First-principles data

RuIr2Si6 (P-3m1), neutral Si vacancy (next to 1 Ir, 3 Ru and 6 Si), 36-atom cell by DFT-PBEsol -> density of electronic states g(E) within roughly 0.4 eV on either side of the Fermi level 0.438 states/eV per atom